Simulation summary

With LDA, we obtain for ordered Hf0.6Ti0.4Se2 [C2/m, No. 12] a density of states within about 0.4 eV of the Fermi energy of 0.264 states/eV per atom.